{"compound": "ferroelectric LiNbO3", "method": "revPBE0", "theoretical Eg [eV]": 5.89, "measured": "band gap 4.19 eV (ultraviolet reflectivity)"}
{"compound": "Mg2SiTe4", "space_group": "I-42m", "method": "HSE06", "theoretical Eg [eV]": 2.36}
{"compound": "BeAg2TiS4", "space_group": "I-42m, tetragonal", "system": "-1% strain applied along the [100] axis", "method": "TPSSh", "theoretical Eg [eV]": 1.68}
{"compound": "SiGe", "space_group": "P-6m2", "method": "HSE06", "theoretical Eg [eV]": 0.94, "measured": "Si0.5Ge0.5 (alloy, amorphous): optical gap 1.45 eV (film, hydrogenated a-Si,Ge:H, about 50 at.% Ge, glow discharge, Tauc plot)"}
{"compound": "InAu2AsS4", "space_group": "P1", "method": "HISS", "theoretical Eg [eV]": 2.03}
{"compound": "Sr2CdO3", "space_group": "I4/mmm, tetragonal", "system": "pressurized to 8 GPa", "method": "r²SCAN", "theoretical Eg [eV]": 2.25}
{"compound": "HfZrV2Ge2", "space_group": "I4mm, tetragonal", "method": "HISS", "theoretical Eg [eV]": 0.00}
{"compound": "Ga3AlN4", "space_group": "R3m", "method": "revPBE0", "theoretical Eg [eV]": 4.17, "measured": "Al0.25Ga0.75N (alloy): optical gap 4.2 eV (film, nanostructure, 10 K, approximate absorption edge, waveguide layer in GaN quantum dot heterostructure, photoluminescence excitation)"}
{"compound": "InAlN2", "space_group": "P3m1, trigonal", "system": "(11-20)-plane biaxial strain: +1%, cell clamped out of plane", "method": "evGW0@r²SCAN", "theoretical Eg [eV]": 1.99, "measured": "Al0.5In0.5N (alloy, wurtzite, P63mc): optical gap 2.56 eV (film, sputtered on sapphire, degenerate n-type 10^20-10^21 cm-3, Burstein-Moss shifted)"}
{"compound": "Ca2SnF8", "space_group": "C2/m, monoclinic", "method": "DD-RSH-CAM", "theoretical Eg [eV]": 11.41}
{"compound": "Hg5SSe4", "space_group": "I-4", "system": "on the lattice of Cd5SSe4", "method": "GGA-PBEsol", "theoretical Eg [eV]": 0.00}
{"compound": "CuSi2P3", "space_group": "Imm2, orthorhombic", "method": "r²SCANh+SOC", "theoretical Eg [eV]": 0.33}
{"compound": "CsPH2", "space_group": "Imm2, orthorhombic", "method": "GW (G0W0 from r²SCAN)", "theoretical Eg [eV]": 4.13}
{"compound": "Pb7SnSe8", "space_group": "Fm-3m, cubic", "method": "HSE06", "theoretical Eg [eV]": 0.33}
{"compound": "GeSiC2", "space_group": "P-4m2", "system": "+1% biaxial strain in the (001) plane", "method": "GFN1-xTB (tight binding)", "theoretical Eg [eV]": 2.28}
{"compound": "Cu2In", "space_group": "C2/c", "method": "MS-B86bl", "theoretical Eg [eV]": 0.00}